First-principles data

Q: What does r2SCAN on r2SCAN+rVV10 geometries give for intact adsorbed ZrCp(NMe2)3 on amorphous SiO2 with a surface OH density of 4.1 nm⁻² (coverage 0.69 per nm²) (remark: one small patch, and a learned potential made the glass; the surface is metastable, as it has a lower form; at best metastable, as a reacted form is lower)?
A: The change in vacuum level on adsorption (after minus before) is -0.85 eV.